First-principles data

1. MnP-type NiSi in Pnma, +2.4% biaxial strain in the (001) plane, other dimensions held: MACE-MPA-0 (machine-learned potential) elastic strain energy 15.56 meV atom⁻¹, ⟨σ_∥⟩ (tension positive) 8.056 GPa
2. ordered CdSe0.5Te0.5 in P-4m2, -1.6% (001) biaxial strain: PBE+SOC elastic strain energy 1.960 meV atom⁻¹, ⟨σ_∥⟩ (tension positive) -0.597 GPa
3. ordered In0.8Ga0.2P0.6As0.4 in R3m, +2.4% (0001) biaxial strain: PET-MAD-S 1.6 (machine-learned potential) elastic strain energy 11.29 meV atom⁻¹, ⟨σ_∥⟩ (tension positive) 2.834 GPa
4. GaAl7P8 in Pm, -1% uniaxial strain along [010]: PET-MAD-S 1.6 (machine-learned potential) elastic strain energy 0.798 meV atom⁻¹, uniaxial stress σ (positive in tension) -1.284 GPa
5. ordered CdS0.5Se0.5 in P3m1, +3% [0001] uniaxial strain: Stillinger-Weber (force field) elastic strain energy 7.113 meV atom⁻¹, uniaxial stress σ (positive in tension) 2.900 GPa
6. Si2CN4 in Aea2, +2.4% (001) biaxial strain: GFN1-xTB (tight binding) elastic strain energy 16.37 meV atom⁻¹, ⟨σ_∥⟩ (tension positive) 7.520 GPa
7. alpha-quartz SiO2 in P3121, -3% biaxial strain in the (0001) plane, other dimensions held: MS2 elastic strain energy 8.094 meV atom⁻¹, ⟨σ_∥⟩ (tension positive) -2.991 GPa
8. ordered Ba0.5Sr0.5HfO3 in Fm-3m, (110)-plane biaxial strain: +1.6%, cell clamped out of plane: DFT (PBEsol) (remark: doubtful) elastic strain energy 8.506 meV atom⁻¹
9. ordered Al1.75Ga0.25NP in Pm, sheared by +3% between the [010] and [001] axes: DFT (PBEsol) elastic strain energy 2.305 meV atom⁻¹, τ 1.644 GPa
10. HfSiO4 in Cmmm, +0.75% [001] uniaxial strain: DFT (PBE) elastic strain energy 0.574 meV atom⁻¹, uniaxial stress σ (positive in tension) 2.581 GPa
11. wurtzite CdSe in P63mc, -0.5% [0001] uniaxial strain: PBEsol+D3(BJ) elastic strain energy 0.113 meV atom⁻¹, uniaxial stress σ (positive in tension) -0.254 GPa
12. ZrTi5N6 in C2/m, -3% (001) biaxial strain: PET-OMat-S (machine-learned potential) elastic strain energy 33.31 meV atom⁻¹, ⟨σ_∥⟩ (tension positive) -18.84 GPa
13. CoPtNi2Si4 in Pm, +2% (010) biaxial strain: PET-OMat-S (machine-learned potential) elastic strain energy 4.000 meV atom⁻¹, ⟨σ_∥⟩ (tension positive) 2.511 GPa
14. Mo6PtAl in Pm-3, -2% uniaxial strain along [001]: SevenNet-0 (machine-learned potential) elastic strain energy 8.572 meV atom⁻¹, uniaxial stress σ (positive in tension) -8.524 GPa
15. ordered Hf0.25Zr0.5Ti0.25O2 in Cmmm, -2% (001) biaxial strain: PET-MAD-S 1.6 (machine-learned potential) elastic strain energy 11.25 meV atom⁻¹, ⟨σ_∥⟩ (tension positive) -7.613 GPa
16. CrO3 in Ama2, +0.8% (010) biaxial strain: PBE+D3(BJ) elastic strain energy 0.189 meV atom⁻¹, ⟨σ_∥⟩ (tension positive) 0.450 GPa
17. Ti3Pt2CuAl6 in Imm2, +3% biaxial strain in the (010) plane: PET-OMAD-S (machine-learned potential) elastic strain energy 14.79 meV atom⁻¹, ⟨σ_∥⟩ (tension positive) 4.979 GPa
18. HfNiGeSi in Pm, +1.2% (001) biaxial strain: DFT (PBEsol) (remark: doubtful) elastic strain energy 2.402 meV atom⁻¹
19. Ba2LaTaO6 in R-3, -0.75% [0001] uniaxial strain: PET-OMAD-S (machine-learned potential) elastic strain energy 0.322 meV atom⁻¹, uniaxial stress σ (positive in tension) -0.891 GPa
20. zinc-blende AlP in F-43m, sheared by +1.12% between the [110] and [001] axes: PET-OMAD-S (machine-learned potential) elastic strain energy 0.478 meV atom⁻¹, τ 0.646 GPa
21. SnSi5 in P3m1, -1.2% (0001) biaxial strain: r2SCAN meta-GGA elastic strain energy 4.088 meV atom⁻¹, ⟨σ_∥⟩ (tension positive) -2.464 GPa
22. Ti3MoAl8 in Amm2, +1.5% axial strain along [100] at fixed cross-section: MACE-MPA-0 (machine-learned potential) elastic strain energy 1.892 meV atom⁻¹, uniaxial stress σ (positive in tension) 2.566 GPa
23. ordered Hf0.5Zr0.5SiO4 in I-4, -2% [001] uniaxial strain: DFT (PBEsol) elastic strain energy 3.686 meV atom⁻¹, uniaxial stress σ (positive in tension) -5.959 GPa
24. ZrNCl in R-3m, (0001)-plane biaxial strain: -4.5%, cell clamped out of plane: PET-OMat-S+D3(BJ) (machine-learned potential) elastic strain energy 63.51 meV atom⁻¹, ⟨σ_∥⟩ (tension positive) -14.76 GPa
25. ordered Cd0.625Hg0.375S0.875Se0.125 in R3m, +4.5% [0001] uniaxial strain: PET-OMat-S (machine-learned potential) elastic strain energy 10.83 meV atom⁻¹, uniaxial stress σ (positive in tension) 2.922 GPa
26. Co3NiCu2 in Cm, +2% axial strain along [010] at fixed cross-section: MACE-MPA-0 (machine-learned potential) elastic strain energy 4.209 meV atom⁻¹, uniaxial stress σ (positive in tension) 5.769 GPa
27. Ni3Cu3Sn2 in Pmm2, +1% [001] uniaxial strain: MACE-MPA-0 (machine-learned potential) elastic strain energy 0.490 meV atom⁻¹, uniaxial stress σ (positive in tension) 1.162 GPa
28. Ti6CN5 in C2/m, -1.5% (001) biaxial strain: GFN1-xTB (tight binding) elastic strain energy 4.731 meV atom⁻¹, ⟨σ_∥⟩ (tension positive) -6.301 GPa
29. ordered Mg0.75Zn0.25Te in Cmmm, +3% axial strain along [001] at fixed cross-section: DFT (PBEsol) elastic strain energy 5.549 meV atom⁻¹, uniaxial stress σ (positive in tension) 2.316 GPa
30. Co3NiSi4 in P21, +1.5% biaxial strain in the (100) plane: DFT (PBE) elastic strain energy 5.174 meV atom⁻¹, ⟨σ_∥⟩ (tension positive) 5.058 GPa
31. Sr2RuNbO6 in I4/m, (001)-plane biaxial strain: +2.25%, cell clamped out of plane: MACE-MPA-0 (machine-learned potential) elastic strain energy 12.87 meV atom⁻¹, ⟨σ_∥⟩ (tension positive) 6.676 GPa
32. Ga2ScInO6 in R3, -2% (0001) biaxial strain: r2SCAN meta-GGA elastic strain energy 11.63 meV atom⁻¹, ⟨σ_∥⟩ (tension positive) -8.666 GPa